{"formula": "triclinic C14H18Cl2CrN2", "sg": "P-1", "xc": "r2SCAN+rVV10", "quadrupole coupling size (Cr) [MHz]": 19.8, "highest NQR line (Cr) [MHz]": 10.1, "field gradient Vzz (Cl) [×10²¹ V/m²]": 8.59, "field gradient's asymmetry (Cl)": 0.40, "quadrupole coupling size (Cl) [MHz]": 17.0, "highest NQR line (Cl) [MHz]": 8.71}
{"formula": "monoclinic Ca1 H2 O12 P4", "sg": "P21/c", "xc": "r2SCAN", "quadrupole coupling size (H) [MHz]": 0.165, "highest NQR line (H) [MHz]": 0.126}
{"formula": "orthorhombic Gd2 P3 Th1", "sg": "Immm", "xc": "r2SCAN", "quadrupole coupling size (Th) [MHz]": 175, "highest NQR line (Th) [MHz]": 50.2}
{"formula": "trigonal Cs1 Mo1 O8 S2", "sg": "P-3", "xc": "r2SCAN+U", "quadrupole coupling size (Mo) [MHz]": 0.965, "highest NQR line (Mo) [MHz]": 0.289, "field gradient Vzz (S) [×10²¹ V/m²]": -3.13, "field gradient's asymmetry (S)": 0.00, "quadrupole coupling size (S) [MHz]": 5.25, "highest NQR line (S) [MHz]": 2.63}
{"formula": "triclinic C32H16GeI2N8", "sg": "P-1", "xc": "r2SCAN+rVV10", "quadrupole coupling size (I) [MHz]": 817, "highest NQR line (I) [MHz]": 245}
{"formula": "rhombohedral B15 Bi2 K7 O30 Sr1", "sg": "R32", "xc": "r2SCAN", "quadrupole coupling size (Bi) [MHz]": 29.3, "highest NQR line (Bi) [MHz]": 4.89}
{"formula": "BaIrGa", "sg": "P63/mmc", "xc": "r2SCAN", "quadrupole coupling size (Ga) [MHz]": 52.0, "highest NQR line (Ga) [MHz]": 26.0}
{"formula": "trigonal Bi1 Ni1 Se1", "sg": "P3m1", "xc": "r2SCAN+rVV10", "quadrupole coupling size (Ni) [MHz]": 6.03, "highest NQR line (Ni) [MHz]": 3.01, "field gradient Vzz (Se) [×10²¹ V/m²]": 6.70, "field gradient's asymmetry (Se)": 0.00}
{"formula": "tetragonal La2 Ni1 Zn7", "sg": "P-4m2", "xc": "r2SCAN", "quadrupole coupling size (Ni) [MHz]": 14.7, "highest NQR line (Ni) [MHz]": 7.33}
{"formula": "Mg2Pt2In", "sg": "P4/mbm", "xc": "r2SCAN", "quadrupole coupling size (In) [MHz]": 274, "highest NQR line (In) [MHz]": 45.6}
{"formula": "HfTi2NiIr2Al3", "sg": "Amm2", "xc": "r2SCAN", "quadrupole coupling size (Ti) [MHz]": 21.9, "highest NQR line (Ti) [MHz]": 4.66, "field gradient Vzz (Ni) [×10²¹ V/m²]": 2.47, "field gradient's asymmetry (Ni)": 0.04, "quadrupole coupling size (Ni) [MHz]": 9.69, "highest NQR line (Ni) [MHz]": 4.85}
{"formula": "tetragonal SrAl2Cm2O7", "sg": "I4/mmm", "xc": "r2SCAN", "quadrupole coupling size (Al) [MHz]": 4.96, "highest NQR line (Al) [MHz]": 1.49}
{"formula": "triclinic C12H16CoN6O2S2", "sg": "P-1", "xc": "r2SCAN+rVV10", "quadrupole coupling size (O) [MHz]": 8.74, "highest NQR line (O) [MHz]": 2.46, "field gradient Vzz (S) [×10²¹ V/m²]": 21.4, "field gradient's asymmetry (S)": 0.09, "quadrupole coupling size (S) [MHz]": 35.8, "highest NQR line (S) [MHz]": 17.9}
{"formula": "monoclinic Li2 Na3 O6 Ru1", "sg": "C2/m", "xc": "r2SCAN", "quadrupole coupling size (Ru) [MHz]": 45.8, "highest NQR line (Ru) [MHz]": 12.7}
{"formula": "orthorhombic Mo1 Nb1 W6", "sg": "Cmmm", "xc": "r2SCAN", "quadrupole coupling size (Mo) [MHz]": 1.23, "highest NQR line (Mo) [MHz]": 0.369}
{"formula": "tetragonal Al2 Ga2 Sr1", "sg": "I4/mmm", "xc": "r2SCAN", "quadrupole coupling size (Ga) [MHz]": 2.72, "highest NQR line (Ga) [MHz]": 1.36, "field gradient Vzz (Al) [×10²¹ V/m²]": -1.60, "field gradient's asymmetry (Al)": 0.00, "quadrupole coupling size (Al) [MHz]": 5.68, "highest NQR line (Al) [MHz]": 1.70}